- tetragonal (P42/nmc) Hf0.5Zr0.5O2 with Ga on 6.25% of the cation sites and compensating vacancies on 1.56% of the O sites, clamped to the polar phase's (111) plane at +1% biaxial strain, in its own lowest orientation, one quasi-random Hf15Zr15Ga2O63 cell: HSE06 on r²SCAN+rVV10 geometries (remark: the same calculation in r2SCAN+rVV10 missed its lab check; the tetragonal cell is distorted, and is tetragonal only on average) ΔE relative to the polar Pca2_1 film 15.6 meV per formula unit
- charge-compensated wurtzite GaN with 2.08% of the cation sites and 2.08% of the N sites vacant, no applied stress or strain, modeled with a Ga<sub>47</sub>N<sub>47</sub> cell: HSE06 (remark: not checked against measurements) k_t² 1.7 %
- perovskite-phase KNbO<sub>3</sub>, (001) film, -2% epitaxial strain, P4mm structure, pseudocubic cell with a ≤ b: PBEsol (remark: not checked against measurements; the cell is polar, so this may be a frozen ferroelectric's response) ionic dipole moment per unit volume from formal charges 29.5 μC/cm2
- am-InGaZnO<sub>4</sub>, O atom (bonded to 3 In at 2.05 to 2.15 Å), pristine, quenched model 4: HSE06 on r²SCAN geometries (remark: such values missed their lab check; a learned potential made the glass) ¹⁷O quadrupolar coupling constant C_Q 4.99 MHz